Simulation summary

r²SCAN gives Bi on Si's site in beta-Si3N4 in P63/m a distance between Bi and its nearest neighbor N in the -3 charge state of 2.23 angstrom and a distance of the Bi atom from the lattice site, charge -3 of 2.09 angstrom.